DFT results

Formula, System, Method, Remark, "log10 of the reverse rate coefficient in s⁻¹ per surface site at 300 °C, for unit coverages of the reacting species"
HI(ads) → H(ads) + I(ads) over Rh(111) at 3.0 nm⁻² CH2CHCH2 precoverage, slab area 1.01 × 10⁻¹⁴ cm² per cell, harmonic transition-state theory on optB88-vdW//rev-vdW-DF2, the same calculation in rev-vdW-DF2 missed its lab check on clean surfaces' barriers; the saddle is mainly another motion than the bond's breaking, -4.2
"transfer of one hydrogen atom from HCOOH* to the surface, leaving HCOO*, on Ru(10-15) initially covered with 1.8 EtCp groups/nm²", slab area 1.69 × 10⁻¹⁴ cm² per cell, harmonic transition-state theory on r²SCAN+rVV10//rev-vdW-DF2, the same calculation in rev-vdW-DF2 missed its lab check on clean surfaces' barriers, -4.4